Simulation summary

| crystal | space group | functional | a-axis lattice constant [angstrom] | density [g/cc] | average nearest-neighbor distance [angstrom] | shortest interatomic distance [angstrom] |
|---|---|---|---|---|---|---|
| intermetallic TiNbMo<sub>2</sub> | Fm-3m | DFT-r2SCAN | 6.378 | 8.519 | 2.762 | 2.762 |